Calculated properties

Calculations on rhombohedral FrCmTe2 (R-3m) with r²SCAN+rVV10 yield an energy separation to the next valence band of the same spin of 0.00 eV.
With r²SCAN, we obtain for monoclinic Ba2LaO6Ru (C2/m) an energy separation to the next valence band of the same spin of 0.17 eV.
Calculations on monoclinic Ca2Cr2O7 (C2/m) with r²SCAN+U yield an energy separation to the next valence band of the same spin of 0.00 eV.
With r²SCAN+rVV10, we obtain for Na2PuSn3Se6 (C2/m) an energy separation to the next valence band of the same spin of 0.02 eV.
With r²SCAN+U, we obtain for orthorhombic MgO10V4 (Pmm2) an energy separation to the next valence band of the same spin of 0.23 eV.
With r²SCAN+U+rVV10, we obtain for monoclinic As4CoF18 (P2_1/c) an energy separation to the next valence band of the same spin of 0.00 eV and a ΔE to VB top of opposite spin of 0.45 eV.
Calculations on hexagonal Cl2Eu7F12 (P-6) with r²SCAN yield an energy separation to the next valence band of the same spin of 0.00 eV.
Calculations on monoclinic GeNi3S4 (C2) with r²SCAN yield an energy separation to the next valence band of the same spin of 0.05 eV.
Calculations on Cs2FeCrS4 (Fddd) with r²SCAN+rVV10 yield an energy separation to the next valence band of the same spin of 0.34 eV.
With r²SCAN, we obtain for BaRhV2O8 (P-3) an energy separation to the next valence band of the same spin of 0.06 eV.
With r²SCAN+rVV10, we obtain for orthorhombic Ba2InSe5Ti (Cmc2_1) an energy separation to the next valence band of the same spin of 0.98 eV.
With r²SCAN+U, we obtain for triclinic LaO24P6Ti4 (P1) an energy separation to the next valence band of the same spin of 2.83 eV and a ΔE to VB top of opposite spin of 2.86 eV.